| compound | symmetry | case | theory | remark | result |
|---|---|---|---|---|---|
| amorphous InGaZnO4 (cooled at 3 K/ps) | - | Ga atom (neighbours O at 1.79, 1.84 and 1.84 Å; nearest metal Ga at 3.01 Å; 2.02 Å from the defect) with the most spin in its sphere at an O vacancy holding one H (charge 0; as H on metal; the missing O was bonded to 1 In, 1 Ga and 2 Zn; nearest metals Ga at 2.0 Å, In at 2.1 Å, Zn at 2.1 Å, Ga at 2.9 Å and Zn at 3.3 Å) | HSE06 on r2SCAN geometries | not checked against measurements; a learned potential made the glass; this method's Ga and In couplings were 30 to 70% too small in two measured radicals; the isotropic part lacks core polarization; this form is never the stable one in HSE06 | ⁶⁹Ga isotropic hyperfine coupling constant 1200 MHz; smallest-magnitude principal value of the ⁶⁹Ga hyperfine tensor 1139 MHz; ⁶⁹Ga hyperfine tensor eigenvalue of second-largest magnitude 1140 MHz; largest-magnitude principal component of the gallium-69 hyperfine interaction 1321 MHz |
| the reaction SiCl2I2* → SiClI2* + Cl* on Co/Si-terminated CoSi2(110) | - | - | RPBE//rev-vdW-DF2 | - | activation barrier relative to the adsorbed reactant 0.78 eV; E_a,app (from the gas-phase reactant) 0.86 eV |
| uncovered (111) face of iridium | - | band of the Si-Cl stretch of Cl bonded to Ir and Si (mixed with the symmetric Ir-Si stretch of SiH bonded to Cl and two Ir; the higher in wavenumber of 2 such; one mode per cell) at the reacting site before the step SiH2Cl* → SiH2* + Cl* (earlier: SiH2Cl2 dissociates at its bond to Cl), lateral cell size 1.0 nm² | rev-vdW-DF2 | not checked against measurements; one H had left the Si atom beforehand, which the equation doesn't show | IR band intensity per simulation cell (electric field along the surface normal) 14 km/mol |
| elementary step Ta(CH₃)₃(NH)Cl₂(ad) → Ta(CH₃)₃Cl₂(ad) + NH(ad) on ε-TaN(101̄1) terminated by N atoms | - | - | optB88-vdW//rev-vdW-DF2 | this method puts whole depositions too far uphill | energy change of the surface reaction, each species adsorbed on its own -1.17 eV |
| reactant complex (RC) of the protolysis IrF₆(g) + PH₃(g) → Ir(PH₂)F₅(g) + HF(g) | - | quartet spin state | ωB97X-D3(BJ) | - | r_Ir–F (bond cleaved in the reaction) 1.96 Å; Mayer bond order for the iridium–fluorine bond that undergoes cleavage in the reaction 0.56; r_H–P (bond cleaved in the reaction) 1.39 Å; Mayer bond order for the hydrogen–phosphorus bond that undergoes cleavage in the reaction 0.95; Ir-P bond distance (bond that forms during the reaction) 3.25 Å; iridium-phosphorus bond order from Mayer analysis for the bond that the reaction forms 0.02 |
| a single Ti adatom on W(110) under 1.5% of biaxial compression | - | - | r2SCAN+rVV10 | not checked against measurements | E_d (hopping, easiest direction) 0.473 eV |
| gas-phase [Cu(iPr-amd)] + NH₂ ⟶ [Cu(CH₃CH(CH₂)NC(CH₃)NCH(CH₃)CH₃)] + NH₃ | - | iPr-amd: N,N'-diisopropylacetamidinate | ωB97M-V//ωB97X-D3(BJ) | - | κ_Eck at 100 °C for the highest-lying TS 1; κ_Eck at 200 °C for the highest-lying TS 1; κ_Eck at 300 °C for the highest-lying TS 1; κ_Eck at 400 °C for the highest-lying TS 1 |
| purple gold | Fm3̄m | K substituting for Al | PBEsol on r2SCAN geometries | not checked against measurements; may not be converged with the cell's size | K impurity formation energy, referenced to bulk K and bulk Al 3.23 eV |